Crystal; Symmetry; Theory; ⟨V_Bader⟩(Ag) [Å^3]; ⟨V_Bader⟩(Cu) [Å^3]; ⟨V_Bader⟩(Br) [Å^3]
AgBr₆Cu₂; C2/c; r2SCAN+U+rVV10; 17.8; 14.4; 31.7